1. interstitial O near the interface of amorphous HfO2 on amorphous Al2O3, 0.3 Å into the amorphous Al2O3 from interface 2, bonded to 2 Al + 1 Hf at charge 0, bonded to 2 Al + 1 Hf at charge -2: DFT-HSE06 (remark: one site in one model; this method missed its lab check) isotropic HFCC (17O) of the atom with the largest spin population, charge state -1 -77.0 MHz
2. gallium on the hafnium site near the interface of a-HfO2 on a-InGaZn4O7, z = 6.0 Å into a-HfO2 (z = 0 at interface 2), bonding neighbors: 6 O: DFT-HSE06 (remark: one site in one model; a charge may be bound only by the small cell; this method missed its lab check) isotropic HFCC (17O) of the atom with the largest spin population, charge state 0 -51.8 MHz